Computed values

compound, symmetry, theory, result
CCrNa3O7Si, P2_1/m, r2SCAN+U, C–O nearest-neighbor distance 1.27 Å; Si–O nearest-neighbor distance 1.62 Å; Cr–O nearest-neighbor distance 1.92 Å; Na–O nearest-neighbor distance 2.25 Å
Mn6(PO4)4·H2O, Cc, r2SCAN+U, H–O nearest-neighbor distance 0.97 Å; P–O nearest-neighbor distance 1.53 Å; Mn–O nearest-neighbor distance 2.06 Å
CuNb2Sb3, P-4m2, r²SCAN, Cu–Sb nearest-neighbor distance 2.66 Å; Nb–Sb nearest-neighbor distance 2.86 Å
Ir2Si2TaV, Pm, r²SCAN, Ir–Si nearest-neighbor distance 2.46 Å; V–Ir nearest-neighbor distance 2.46 Å; Ta–Ir nearest-neighbor distance 2.53 Å
B2BaO6Te, R-3, r²SCAN, B–O nearest-neighbor distance 1.38 Å; Te–O nearest-neighbor distance 2.18 Å; Ba–O nearest-neighbor distance 2.72 Å
CsLaGeSe4, P21, r2SCAN+rVV10, Ge–Se nearest-neighbor distance 2.33 Å; La–Se nearest-neighbor distance 3.04 Å; Cs–Se nearest-neighbor distance 3.56 Å
Ge3Mg2Ni2, C2/m, r²SCAN, Ni–Ge nearest-neighbor distance 2.38 Å; Mg–Ni nearest-neighbor distance 2.65 Å
Fe4O9Ta2, Cc, r2SCAN+U, Ta–O nearest-neighbor distance 1.88 Å; Fe–O nearest-neighbor distance 2.00 Å
CaCu2Mg3, P6/mmm, r²SCAN, Mg–Cu nearest-neighbor distance 2.70 Å; Ca–Cu nearest-neighbor distance 3.37 Å
BiGe3Pt4Sr2, P-4m2, r²SCAN, Pt–Ge nearest-neighbor distance 2.46 Å; Pt–Bi nearest-neighbor distance 2.72 Å; Sr–Pt nearest-neighbor distance 3.35 Å
ErRhIn, P-62m, r²SCAN, Rh–In nearest-neighbor distance 2.72 Å; Er–Rh nearest-neighbor distance 2.97 Å
PdPt2Rb2S4, Fmmm, r2SCAN+rVV10, Pt–S nearest-neighbor distance 2.35 Å; Pd–S nearest-neighbor distance 2.36 Å; Rb–S nearest-neighbor distance 3.47 Å
C16H18Se2, P-1, r2SCAN+rVV10, C–H nearest-neighbor distance 1.08 Å; smallest carbon–carbon separation d_min 1.39 Å; C–Se nearest-neighbor distance 2.00 Å
Br5La4Se, C2/m, r2SCAN+rVV10, La–Se nearest-neighbor distance 2.85 Å; La–Br nearest-neighbor distance 3.05 Å
RbPaAs2, R-3m, r2SCAN+rVV10, Pa–As nearest-neighbor distance 2.85 Å; Rb–As nearest-neighbor distance 3.51 Å
Pt7Sb2Y, I4/mmm, r²SCAN, Pt–Sb nearest-neighbor distance 2.68 Å; Y–Pt nearest-neighbor distance 2.85 Å
Cu2Ga5Mg4, P2/m, r²SCAN, smallest copper–copper separation d_min 2.50 Å; Cu–Ga nearest-neighbor distance 2.51 Å; smallest gallium–gallium separation d_min 2.67 Å; Mg–Cu nearest-neighbor distance 2.72 Å
AgBiCl6Sr, P-31c, r2SCAN+rVV10, Bi–Cl nearest-neighbor distance 2.72 Å; Ag–Cl nearest-neighbor distance 2.76 Å; Sr–Cl nearest-neighbor distance 2.88 Å
FrIO6Pd, P312, r²SCAN, I–O nearest-neighbor distance 1.90 Å; Pd–O nearest-neighbor distance 2.01 Å; Fr–O nearest-neighbor distance 3.11 Å
BiO6Sr2Y, R-3, r²SCAN, Bi–O nearest-neighbor distance 2.10 Å; Y–O nearest-neighbor distance 2.23 Å; Sr–O nearest-neighbor distance 2.51 Å
BMnNb, Pmma, r²SCAN, smallest boron–boron separation d_min 1.89 Å; Mn–B nearest-neighbor distance 2.17 Å; Nb–B nearest-neighbor distance 2.40 Å
Br2Cl2Ir, P2/m, r2SCAN+rVV10, Ir–Cl nearest-neighbor distance 2.29 Å; Ir–Br nearest-neighbor distance 2.43 Å
BaInRuZn2, P4/mmm, r²SCAN, Ru–Zn nearest-neighbor distance 2.47 Å; Ru–In nearest-neighbor distance 2.54 Å; Ba–In nearest-neighbor distance 3.50 Å
In2N2Sr, P6_3/mmc, r²SCAN, In–N nearest-neighbor distance 2.28 Å; Sr–N nearest-neighbor distance 2.63 Å